Calculated properties

## Zr5Sb3Se (P63/mcm), neutral Sb vacancy, 36-atom cell
r²SCAN results
DOS within ~0.4 eV of E$_{F}$: 0.581 states/eV per atom

## Ti$_{2}$IrRhCo$_{2}$Al$_{2}$ (P$\bar{4}$m2, #115), Hf on the Ti site, substitution level 1/8
BEEF-vdW results
DOS within ~0.4 eV of E$_{F}$: 0.495 states/eV per atom
DOS spin polarization near E$_{F}$: 46.31 %
net spin magnetisation per cell: 7.928 μ_B
maximum spin magnetic moment on a single atom: 0.982 μ_B

## CaPd7 (Fm-3m), neutral Ca vacancy, 32-atom cell
r²SCAN results
DOS within ~0.4 eV of E$_{F}$: 1.205 states/eV per atom

## TiTaCo$_{2}$Al$_{4}$ (P4mm, #99)
r²SCAN results
DOS within ~0.4 eV of E$_{F}$: 0.617 states/eV per atom

## TiCo$_{4}$Cu (F$\bar{4}$3m, #216)
GGA-PBEsol results
DOS within ~0.4 eV of E$_{F}$: 1.223 states/eV per atom
DOS spin polarization near E$_{F}$: -51.89 %
maximum spin magnetic moment on a single atom: 1.133 μ_B

## Mg$_{2}$AuAg (P4/mmm, #123), Cu on the Mg site, substitution level 1/16
r²SCAN+SOC results
DOS within ~0.4 eV of E$_{F}$: 0.266 states/eV per atom

## Ta$_{4}$FeCo (I422, #97), neutral antisite Ta on the Fe sublattice, simulation box of 24 atoms
HSE results
DOS within ~0.4 eV of E$_{F}$: 0.641 states/eV per atom

## Pt$_{2}$Ni$_{12}$Ge$_{7}$ (P$\bar{6}$, #174), Si on the Ge site (site 1 of 3), substitution level 1/14
DFT-LDA results
DOS within ~0.4 eV of E$_{F}$: 0.466 states/eV per atom

## Ba$_{2}$Au$_{2}$SnAs (P$\bar{6}$m2, #187), neutral vacancy on the As sublattice, simulation box of 24 atoms
MS0 results
remark: doubtful
DOS within ~0.4 eV of E$_{F}$: 0.404 states/eV per atom

## Pd$_{5}$Sn (Cmmm, #65), neutral vacancy on the Pd sublattice (site 3 of 3), simulation box of 36 atoms
HSE results
DOS within ~0.4 eV of E$_{F}$: 0.423 states/eV per atom

## Co$_{4}$Al$_{3}$Ga$_{5}$ (P$\bar{4}$3m, #215)
SCAN results
DOS within ~0.4 eV of E$_{F}$: 0.593 states/eV per atom

## FeIr$_{2}$Ni$_{8}$ (C2/m, #12)
BLYP results
DOS within ~0.4 eV of E$_{F}$: 1.310 states/eV per atom
DOS spin polarization near E$_{F}$: -26.19 %
maximum spin magnetic moment on a single atom: 2.841 μ_B